With r2SCAN+rVV10 shifted to the HSE06 gap, we obtain for BaAgNbS4 (P21/m) a refractive index for 589 nm light polarised parallel to the b-axis of 2.66, a RI at 589 nm (24° from the c axis) of 2.72 and an index of refraction at 589 nm along a principal axis tilted 39° from a of 2.87.

With r2SCAN, we obtain for Cu2SnS3 (Cmc21) a L* value of 62, a CIE a* of 3, a CIELAB b* of 8 and a CIELAB chroma C* of 8.